Simulation summary

crystal & method & remark & result \\
\hline
orthorhombic Sr2PdO3(001) covered by cubic Ca(111) & r2SCAN+rVV10 & this method failed a lab check: work of separation & work of separation per unit area 1.54 J/m² \\
cubic BeSe(100) covered by cubic YP(100), lattice match 2 & r2SCAN+rVV10 & this method failed a lab check: work of separation & work of separation per unit area 0.835 J/m² \\
cubic TaN(100) covered by cubic HoTe(100) & r2SCAN+rVV10 & - & work of separation per unit area 1.37 J/m²; shortest interatomic distance across the interface 2.28 Å; V_CPD 0.126 eV \\
trigonal Si3N4(10-10) covered by cubic Ta(110) & r2SCAN+rVV10 & this method failed a lab check: work of separation & work of separation per unit area 4.25 J/m² \\